V3Nb3Ge2Si (P-62m), ferromagnetically ordered
functional: AM05
theoretical bandgap: 0.00 eV